Computed values

| formula | symmetry | measured | functional | energy of formation [eV per atom] |
|---|---|---|---|---|
| thallium(I) oxide (Tl2O) | R-3m | formation enthalpy = -0.6174 eV/atom (298 K) | LAK | -0.76 |